First-principles data

Within ωB97X-D3(BJ), gaseous VCp⁺ (quartet, cation of: (cyclopentadienyl)vanadium) is found to have a V(center)–C(ligand) distance of 2.218 angstrom.